DFT results

## Pd3Te2 [Cmcm], (110) slab, 14.8-Å-thick slab
DFT-PBEsol results
work function: 4.72 eV

## Sc5GeS4, thin film exposing the (110) face, thickness ≈ 12 Å, indexed as {210} in the underlying cubic cell, In substituted for the outermost Sc
DFT-PBEsol results
work function: 4.37 eV

## Mg2Au3Ag4 [C2/m], (100) slab, 8.7-Å-thick slab
DFT (LDA) results
work function: 4.33 eV

## RuPtO4 [P21/c], (010) surface, 9.0 Å film
r2SCAN+SOC results
work function: 6.35 eV

## ordered Ta1.5Nb1.5Pt [R32], (10-10) slab, 10.5-Å-thick slab
DFT-r2SCAN results
work function: 4.05 eV

## PdSn4 [P4/nbm], (100) slab, 12.9-Å-thick slab
DFT-HSE06 results
work function: 4.26 eV

## TaAs2 (tantalum diarsenide) [C2/m], (010) slab, 6.7-Å-thick slab
DFT-PBEsol results
remark: doubtful
work function: 4.66 eV

## Ni2B (dinickel boride) [Pnma], (010) slab, 9.6-Å-thick slab
DFT-HSE06 results
work function: 4.83 eV

## In4GeS3 [Pmmn], (001) slab, 8.5-Å-thick slab
r2SCAN+rVV10 results
work function: 4.52 eV

## HoIn3 [Pm-3m], (111) surface, 5.3 Å film
DFT-PBEsol results
work function: 3.60 eV

## ZrTa2 [P63/mmc], (10-10) slab, 9.6-Å-thick slab
HISS results
work function: 3.87 eV

## FePt8 [I4/mmm], (100) slab, 8.3-Å-thick slab
DFT-PBEsol results
work function: 5.38 eV

## NbMoS2Se2 [Cm], sheet, 1 layer
DFT (LDA) results
remark: doubtful
work function: 5.80 eV

## MnAsSe4, freestanding sheet
DFT-HSE06 results
work function: 5.56 eV

## Ti2Nb5Mo [I4/mmm], (100) surface, 11.4 Å film
DFT-r2SCAN results
work function: 4.59 eV

## MoPtNi2 [I4/mmm], (100) slab, 9.3-Å-thick slab
DFT-PBEsol results
work function: 4.97 eV